Simulation summary

* Pb3CrO6 [Cmc2_1]: DFT (r2SCAN) mean atomic volume 17.3 Å³/atom